At the PET-OMAD-S (machine-learned potential) level, BaSrAgBi (F-43m) (-1% biaxial strain in the (111) plane) shows a volume of 33.1 Å3/atom.
At the GGA-PBEsol level, KAgCl3 (R-3c) (R3c before relaxation) shows a volume of 24.8 Å3/atom.
At the GGA-PBEsol level, InGaAlN3 (Pmm2) (Pmm2 chemical order, 20% hetero-pairs) shows a volume of 12.3 Å3/atom.
According to vdW-DF2, ScCu2Co (P4/mmm) has a volume of 14.5 Å3/atom.
According to r²SCAN, copper(I) selenide (P-3m1) has a D_calc of 7.292 g/cm³, an average nearest-neighbor distance of 2.496 Å, a lattice parameter a of 3.796 Å, a c of 3.761 Å and a ⟨d⟩ from the Cu site to its 6 NNs of 2.541 Å. Experimentally, Cu2Se (phase not stated) has a density of 6.75 g/cm³ (303 K).
At the r²SCAN level, calcium nickel nitride (P4/mmm) (uniaxial strain ε = -0.8% along [001]) shows a near-Fermi-level density of states (DOS, window half-width ≈ 0.2 eV) of 0.464 states/eV per atom, a mean magnitude of the group velocity on the Fermi surface of 4.902 10⁵ m/s, a strain-induced change in total energy of 1.292 meV/atom and a σ_uniaxial (tensile > 0) of -4.139 GPa.
According to GFN1-xTB (tight binding), bismuth telluride (P-3m1) ((0001) plane strained biaxially by +2%) has a strain-induced change in total energy of 3.333 meV/atom and an average in-plane stress (tensile positive) of 0.903 GPa.
At the GGA-PBEsol level, Ru6Sn5P (Immm) shows an elastic Debye temperature θD of 309.9 K.
At the r²SCAN level, Sr2HfNiO6 (P4/mmm) (P4/mmm chemical order, 33% hetero-pairs) shows a D_calc of 6.739 g/cm³ and an average nearest-neighbor distance of 2.088 Å.
At the PBEsol+D3(BJ) level, copper metasilicate (Pmma) ((001) plane strained biaxially by -2.4%) (remark: not the ground state) shows a largest local spin magnetic moment μ_spin of 0.627 μ_B.
At the r2SCAN+D3(BJ) level, tantalum disulfide (R-3m) (uniaxial strain ε = -2% along [0001]) shows a lattice parameter a of 3.368 Å, a c of 35.16 Å, a D_calc of 7.071 g/cm³, an average nearest-neighbor distance of 2.463 Å, a shortest S–X distance (X in the first shell) of 2.463 Å and a distance from S to its farthest first-shell neighbor of 2.464 Å. In the lab, unstrained TaS2 (6R, R-3m) shows a = 3.335, c = 35.85 Å. In the lab, unstrained TaS2 (hexagonal) shows a density of 6.86 g/cm³ (298 K).
According to GGA-PBEsol, GaSc2N3 (Cmcm) (Cmcm chemical order, 22% hetero-pairs) has a volume of 12.4 Å3/atom.
At the GFN1-xTB (tight binding) level, Mo4S2Se5Te (P3m1) (remark: doubtful: it relaxed to a cell whose proportions differ from the given one's by over 8%) shows a bulk modulus of 49 GPa.
At the evGW@r2SCAN level, Ag2CO3 (P21/m) (+1% uniaxial strain along [001]) shows a calculated Eg of 2.85 eV. As measured, unstrained Ag2CO3 (monoclinic, P21/m) has a band gap of 2.5 eV.
According to OFR2, CoPt2Ni5 (I4/mmm) has a net spin moment of 0.71 μB per atom.
According to HSE06+D3, ZrPt2SSe5 (Cm) has a calculated Eg of 1.11 eV.
At the DFT-LDA level, MgCo2Si (Fm-3m) shows a calculated Eg of 0.00 eV.
According to DFT-LDA, Co2Al (P63/mmc) (on the lattice of Pd2Al) has a net spin moment of 0.80 μB per atom.
At the r²SCAN level, Sr2CoSbO6 (I4/m) (using the Sr2CoBiO6 cell parameters) shows a largest local spin magnetic moment μ_spin of 3.040 μ_B.
According to GGA-PBEsol, Mg2ZrTiN4 (P2/m) has a volume of 10.5 Å3/atom.
According to DFT-LDA, Cs2NaCoC6N6 (Fm-3m) has a CBM effective mass of 5.77 m_0.
According to HSE, BeMg2SeTe2 (Imm2) ((010) biaxial strain, ε∥ = +2.4%, ε⊥ = 0) has a calculated Eg of 2.64 eV.
At the DFT-LDA level, NaAg3HfTe4 (P-43m) (+1.6% uniaxial strain along [001]) shows a calculated Eg of 1.45 eV.
At the r2SCAN-L level, CoPdGe2Si2 (R-3m) (using the RuPdGe2Si2 cell parameters) shows a near-Fermi-level density of states (DOS, window half-width ≈ 0.2 eV) of 0.315 states/eV per atom.
According to MS0, TaV3Ni4 (Pmm2) (on the lattice of TaV3Pd4) has a calculated Eg of 0.00 eV.
At the r2SCAN+rVV10 level, SrCaCo4O4 (I422) shows a net spin moment of 0.81 μB per atom.
At the rVV10 level, chromium selenide bromide (C2/m) shows a bulk modulus of 32 GPa.
According to GGA-PBEsol, Co2Sn3Pb (Fmm2) (using the Rh2Sn3Pb cell parameters) has a bulk modulus of 70 GPa.
At the r²SCAN level, VSn (P2_13) shows a near-Fermi-level density of states (DOS, window half-width ≈ 0.2 eV) of 0.646 states/eV per atom, a polycrystalline shear modulus in the Voigt-Reuss-Hill approximation of 23.23 GPa, an E_Hill of 65.83 GPa, a second-order elastic constant C11 of 195.3 GPa, a second-order elastic constant C12 of 100.9 GPa and a second-order elastic constant C44 of 13.83 GPa.
At the GGA-PBEsol level, Ge2N2O (Cmc21) (+3.38% shear strain between [100] and [010]) shows a CBM effective mass of 0.32 m_0.
According to HSE, Mg2HfTiN4 (P1) has a volume of 10.4 Å3/atom.
At the HSE level, digadolinium carbide (R-3m) (uniaxial strain ε = -2% along [0001]) shows a near-Fermi-level density of states (DOS, window half-width ≈ 0.2 eV) of 0.327 states/eV per atom, a spin polarization ratio near the Fermi energy of 9.94 %, a largest local spin magnetic moment μ_spin of 7.182 μ_B, a strain-induced change in total energy of 1.591 meV/atom and a σ_uniaxial (tensile > 0) of -1.342 GPa.